First-principles data

[r2SCAN meta-GGA] MgGa2PbN4 (I-42m): hole effective mass (harmonic mean over directions) = 0.296 m_0